* CoInF6 (P-1): r²SCAN+U c<sub>v</sub> at 298 K 0.584 J g⁻¹ K⁻¹
* CaAl<sub>2</sub>Ge<sub>2</sub>O<sub>8</sub> (P-3): r²SCAN c<sub>v</sub> at 298 K 0.611 J g⁻¹ K⁻¹
* Mn<sub>3</sub>B<sub>7</sub>O<sub>13</sub>F (R3c): r²SCAN+U c<sub>v</sub> at 298 K 0.696 J g⁻¹ K⁻¹
* HgCd<sub>2</sub>Se<sub>2</sub>S (Cmc2<sub>1</sub>): r²SCAN+rVV10 c<sub>v</sub> at 298 K 0.232 J g⁻¹ K⁻¹